Computed values

| compound | symmetry | system | functional | remark | result |
|---|---|---|---|---|---|
| a-SiCN:H with 21 at.% H (modeled as Si46N32C26H28) | - | reaction Si-C + H2 → Si-H + H-C of one molecule with one Si-C bond, single typical site: bond length 1.9 Å, Si under attack with 3 N and 1 C neighbors, departing C with 1 H and 3 Si neighbors and angles to the bond of 87°, 123° and 136° | rev-vdW-DF2 on r²SCAN+rVV10 geometries | barely checked against measurements; the glass is a bond-switching model; other bonds change too; this glass's gap and easiest reactions may be those of defects; probably about 0.2 eV too low, to judge by coupled cluster on molecules | transition-state energy relative to the gas-phase molecule and pristine glass 2.94 eV; Ea (from the molecule's lowest state next to the bond) 2.77 eV |
| hydroxylated wurtzite ZnO(0001), with 5.6 bridging OH per nm² | - | ordered monolayer of the aminosilane C16H37NSi (O-H* + R-SiMe2(NMe2) → O-SiMe2R* + HNMe2, R = dodecyl), coverage 2.77 molecules nm⁻², 1 per surface cell | rev-vdW-DF2 | this kind of calculation missed its lab check; the polar slab has an unscreened field; such tilts were far too large | chain tilt angle from the surface normal 56 ° |
| bare Ru(0001) | - | gain peak (mostly the rock of CH3 bonded to C) in the infrared difference spectrum (after less before, reacting groups only, field normal to the surface, 20 cm-1 line width) of the step AlMe2(OiPr) → AlMe(OiPr)* + Me*, 1.0 nm² cell | r²SCAN+rVV10 | such values missed their lab check in r2SCAN+rVV10; the product may have lower forms | harmonic frequency 1116 cm-1 |
| Co replacing Ni at the Σ9 (221) symmetric tilt boundary about [1-10] in CsCl-type NiAl | - | solute concentration at the boundary of 1 atom/0.74 nm² | r2SCAN | not checked against measurements | E_seg,min (from a substitutional site in bulk NiAl, negative if bound) 0.18 eV |
| an extra Rh atom in amorphous Ga2O3 | - | charge +2, mean over cells | r2SCAN | a learned potential made the glass | Q_Bader(Rh) at the saddle point of the migration path 0.97 e; M_tot at the migration TS 1 μB; nearest-neighbor distance of Rh at the transition state of migration 1.92 angstrom; distortion energy of the amorphous matrix at the saddle point for migration 4.36 eV |
| A-type lanthanum(III) oxide | - | Cu substituting for La, spin magnetic moments of 1 and 0 μB in charge states -1 and -2, respectively | DD-r²SCAN | it has rearranged away from the named sites; the host also self-traps holes; such values missed their lab check | vertical emission energy for radiative capture of a hole by the defect in charge state -2 1.43 eV; vertical photoionization energy for hole emission from charge state -1 5.28 eV |
| sinoite (disilicon dinitride oxide) | - | F substituting for O, spin-polarized, total moment 1 μB at charge state 0 and 0 μB at charge state -1, not the lowest-energy structure but a metastable one at charge state -1 | HISS | one charge is never the lowest (negative U); such values missed their lab check | vertical luminescence energy for conduction-band electron capture, initial defect charge 0 0.69 eV; vertical optical transition energy for electron ionization at q = -1 3.71 eV; vertical emission energy for radiative capture of a hole by the defect in charge state -1 3.72 eV; vertical photoionization energy for hole emission from charge state 0 6.74 eV |
| amorphous SiO2 with an areal fluorine density of 4.1 atoms/nm² | - | etch step (*O)2SiF2 + FNO(g) → (*O)SiF3 + *ONO (FNO breaking the Si-O back bond; once the site has reacted with 1 HF), fourfold-coordinated Si, initially 1.56/1.57 Å from its F neighbors and 1.60/1.60 Å from its O neighbors, 1.60 Å bond dissociates, 1.45 nm² simulation cell | transition-state theory on RPBE//r²SCAN+rVV10 | r2SCAN+rVV10 missed its lab check on barriers; a lower path may exist; one patch of a glass that a learned potential made; one site of one small amorphous model; the surface is metastable, as it has a lower form | log10 of the elementary-step rate per free surface site in s⁻¹ from the gas at p = 1 Torr and T = 25 °C -14.0; log10 of the elementary-step rate per free surface site in s⁻¹ from the gas at p = 1 Torr and T = 250 °C -7.7; log10 of the elementary-step rate per free surface site in s⁻¹ from the gas at p = 1 Torr and T = 600 °C -4.1 |
| surface reaction CH3CH2OH(ads) → CH3CHOH(ads) + H(ads) on Cp-covered Mo(110) (2.3 Cp nm⁻²) | - | A = 1.75 nm² | r²SCAN+rVV10//rev-vdW-DF2 | the same calculation in rev-vdW-DF2 missed its lab check on clean surfaces' barriers | reaction barrier measured from the adsorbed reactant 0.82 eV; reverse activation barrier from the separately adsorbed products 1.38 eV |
| Si(110) surface with all other sites capped by H | - | band of the umbrella of SiH3 bonded to Si (mixed with the umbrella of SiH3 bonded to Ge; one mode per cell) at the reacting site after the step Si2H6(g) → SiH3* + SiH3* (at two bonded surface atoms (bare Si and bare Ge)), simulation cell of 1.3 nm² | PBEsol | the product may have lower forms | harmonic frequency 816 cm-1 |
| InAl3P4 | P-43m | Re substituting for Al, chemically ordered alloy, growth conditions giving the lowest formation energy, Δμ(Re) = -0.13 eV, Δμ(Al) = -0.83 eV with respect to elemental Re and Al | r²SCAN with HSE06 band edges | not checked against measurements | defect formation energy at the valence band maximum (q = +3) 1.63 eV; defect formation energy at the valence band maximum (q = +2) 1.24 eV; defect formation energy at the valence band maximum (q = +1) 1.67 eV; defect formation energy at the valence band maximum (q = 0) 2.68 eV; defect formation energy at the valence band maximum (q = -1) 4.77 eV; defect formation energy at the valence band maximum (q = -2) 7.53 eV |
| an intermediate of the gas-phase ligand exchange TaF5 + Ga(CH3)3 → Ta(CH3)F4 + Ga(CH3)2F | - | singlet, with both the old and the new bonds | r²SCAN-D4//ωB97X-D3(BJ) | not checked against measurements | enthalpy relative to the separated reactants at 298 K -63.3 kJ mol⁻¹ |
| polar orthorhombic (Pca21) Hf0.5Zr0.5O2 with Ti on 12.5% of the cation sites | - | (111) film at -2% biaxial strain, one quasi-random Hf14Zr14Ti4O64 cell, uniform polarization reversal through the tetragonal structure | HSE06 on r²SCAN+rVV10 geometries | the tetragonal structure is distorted | calculated electronic band gap (at the transition state) 4.8 eV |
| aqueous cleavage of the Si-As bond of SiH2(OH)-AsH2 (a cluster model of arsenic-doped silicon) by water (helped by NH3) | - | associative pathway, 3 additional explicit waters, etchant concentration 1 mol/L | B3LYP-D4/C-PCM | this method missed its lab check | Gibbs free energy at 25 °C of the upper point relative to the lower point (points taken from the ωB97M-V barrier) 58.0 kJ mol⁻¹ |
| baddeleyite-type hafnium dioxide | - | Pd substituting for Hf, q = +1, S = 1/2, approximately C1 symmetry | DD-PBE0 on HSE06 geometries | - | integrated spin density summed over all Hf sites -0.02 electrons; integrated spin density summed over all O sites 0.96 electrons; integrated spin density summed over all Pd sites 0.06 electrons |
| β-trisilicon tetranitride | P63/m | Mg substituting for Si next to C substituting for N, charge 0, spin 1/2, on the N site with 3 Si at a mean 1.73 Å, about C1 symmetry, nucleus: Si with 4 N at 1.71 to 1.89 Å, 2.68 Å from the atom with the most spin | HSE06 | - | local spin population from Voronoi analysis 0.010 electrons; site-projected net spin of s character (PAW sphere) 0.002 electrons; net p-electron spin within the atom's projector augmented-wave sphere 0.005 electrons; integrated d spin density inside the atomic PAW sphere 0.001 electrons |
| Cl at the coincidence boundary between Ru (0001) and WC-prototype TaN (0001) terminated by Ta | - | solute on the most open Ru site, one per 1.01 nm², 16:13 cell match, 13.9° rotation, TaN strain 2.2% and 2.2% | r2SCAN | not checked against measurements; an idealized interface, with no sites tried inside the TaN | E_seg relative to a substitutional site in bulk Ru (negative if bound) -0.87 eV |
| O-deficient site (V_O) with added N close to the a-HfO2/a-InGa3Zn2O8 interface | - | z = 5.8 Å into amorphous HfO2, with z = 0 at interface 1 | r2SCAN | one site in one model; a lower structure may be missing; includes a wider rearrangement of the stack; not checked against measurements | nitrogen binding energy (positive when bound, relative to the free atom) for EF at the top of the valence band of amorphous InGa3Zn2O8 5.98 eV; energy required to remove the N atom to a free atom, with the Fermi level at midgap of amorphous InGa3Zn2O8 3.42 eV |
| reaction Rh(CH2CHCHCH2)(Cp)* → Rh(cyclo[CCHCHCHCH])(CH2CHCHCH2)* + H* on Rh(111) precovered with 12.7 H per nm² | - | A = 1.57 nm² | r²SCAN+rVV10//rev-vdW-DF2 | the same calculation in rev-vdW-DF2 missed its lab check on clean surfaces' barriers; an adsorbate's ring lies on the surface, and has nearly left its metal; an adsorbed state may be short-lived; the barrier may be too high, as the path starts above the reactants' lowest state; the slab's lower magnetic state isn't used | reaction barrier measured from the adsorbed reactant 1.59 eV |
| GaSb (F-43m) with a substitutional zinc concentration of 1.1×10²¹ cm⁻³ (6.25% of the gallium sublattice) | - | ordered neutral dopants, r2SCAN+rVV10 lattice parameters of the pristine host, spin-orbit coupling neglected | HSE06 on r²SCAN geometries | not checked against measurements | number of free holes contributed by each dopant atom 1; calculated intrinsic band gap of the host material 0.838 eV |
| Mg3CdTe4 | P-43m | Gd substituting for Mg, chemically ordered alloy | HSE06 | the carriers may be the host's own; this method missed its lab check | most positive stable charge 1 e |
| cluster of 4 Mn atoms on the bare TiC(100) surface | - | unreacted adsorbed state | RPBE | the same calculation in r2SCAN+rVV10 missed its lab check | energy of the non-flat (heaped or upright) geometry referenced to the flat-lying geometry 0.98 eV |
| alpha-aluminium oxide | - | Re substituting for Al, spin magnetic moments of 2 and 1 μB in charge states 0 and -1, respectively | HISS + one-dimensional multiphonon theory with HSE06 coupling | other routes probably dominate; such values missed their lab check badly, and real capture can be far faster | electron capture cross section by direct multiphonon emission at 300 K for the defect in charge state 0 1.4e-22 cm² |
| bare anatase-phase TiO2 (101) substrate | - | surface Ti atom (bonded to 5 O, and to Cl of the adsorbate; 0.8 Å below the adsorbate-free surface's top heavy atom) beside intact adsorbed Si2Cl6, adsorbed at a surface density of 0.86 × 10¹⁴ per cm² | HSE06 ΔSCF on r²SCAN+rVV10 geometries | its lab check passed, but had no case like this; its calibration, in a metal, may not carry over; at best metastable, as a reacted form is lower; less sure for a transition metal in a compound | Ti 2p3/2 core ionization energy (relative to the vacuum level of the surface with no adsorbate, calibrated using one experimental peak) 463.52 eV |
| amorphous indium-gallium oxide (2:1 In:Ga) | - | In atom (bonded to 6 O at 2.10 to 2.34 Å), defect-free quenched configuration #6 | r2SCAN | such values missed their lab check, which had only other elements; a learned potential made the glass | ¹¹⁵In C_Q 105 MHz; asymmetry parameter of the nuclear quadrupole interaction 0.68 |
| Mo substituting for Al at the Σ11 (113)[1-10] symmetric tilt grain boundary in L12 Al3Sc | - | one solute atom per 1.11 nm² | RPBE | not checked against measurements | E_seg,min (from a substitutional site in bulk Al3Sc, negative if bound) -0.03 eV |
| electron-impact fragmentation of HfCl4(AsH3) gas into the anion HfCl4⁻ and the cation AsH3⁺ | - | - | CCSD(T)//ωB97X-D3(BJ) | not checked against measurements | Eth (thermochemical, 0 K) 8.82 eV |
| aqueous cleavage of the Si-O bond of Si(CH3)2-O in the ring Si(CH3)2O(SiH2O)2 (a cluster model of a low-k organosilicate) by HF with H3O⁺ | - | 3 additional explicit water molecules, 1 M preassociated etchant, direct pathway without adduct formation | ωB97M-V/C-PCM//B3LYP-D4 | this method missed its lab check | ΔG of the reactant complex vs. separated reactants (25 °C) 32.8 kJ mol⁻¹; free-energy barrier from the separated reactants at 25 °C for forming Si–F and breaking Si–O with 3 H transfers 96.9 kJ mol⁻¹; G_rel of the product complex (25 °C, reference: infinitely separated reactants) 3.3 kJ mol⁻¹ |
| monoclinic ZrO2 | P21/c | Bi on Zr's site, charge 0, spin 1/2, about C1 symmetry, nucleus: Bi with 7 O at 2.13 to 2.43 Å, part of the defect and with the most spin | PBEsol on HSE06 geometries | this charge is never the stable one | local spin population from Voronoi analysis 0.201 electrons |
| Si2H6 adsorbed on Si-terminated TaSi2(10-12) precovered with 3.9 N(CH3)2 per nm² | - | 1.53 nm² cell | optB88-vdW//rev-vdW-DF2 | the same calculation in rev-vdW-DF2 missed its lab check on clean surfaces; an adsorbed state may be short-lived; an adsorbate has partly split; it may split as it lands; it binds differently on the clean surface | change in adsorbate binding energy from the clean surface (positive = weakened, negative = strengthened) 0.71 eV |
| amorphous indium-zinc oxide (1:1 In:Zn) | - | In atom (with a share of the trapped electrons; neighbours O at 2.13, 2.18, 2.18 and 2.31 Å; nearest metal In at 2.78 Å; 2.52 Å from the defect) at interstitial H (charge -1; as a hydroxyl; nearest metals In at 2.5 Å, In at 2.5 Å, In at 2.7 Å, Zn at 2.8 Å and In at 2.9 Å) | HSE06 on r²SCAN geometries | such values missed their lab check, which had only other elements; a learned potential made the glass; it may ionize in a larger cell; metals trap two of the electrons, and in HSE06 such forms are almost never as stable as charge +1 | ¹¹⁵In C_Q -256 MHz; asymmetry parameter of the nuclear quadrupole interaction 0.77 |
| a regular Si-O bond near the interface of amorphous Y2O3 on amorphous SiO2 | - | 0.7 Å into the amorphous SiO2 from interface 1, total charge 0, reaction: among the atoms of Si-O + a free H atom, a step that breaks Y-O, Y-O and Si-O and forms Y-O, Y-O, Y-O and O-H | HISS + transition-state theory with a kT/h prefactor | one path at one site in one model; a more direct path may be much lower; an end point may not be fully relaxed; may include a change elsewhere in the stack; not checked against measurements | decadic logarithm of the forward rate constant in 1/s, corrected for zero-point energy, at 125 °C -4.3; decadic logarithm of the forward rate constant in 1/s, corrected for zero-point energy, at 400 °C 3.0; base-10 logarithm of the reverse rate constant (s⁻¹) including zero-point energy at 125 °C -8.7; base-10 logarithm of the reverse rate constant (s⁻¹) including zero-point energy at 400 °C 0.4 |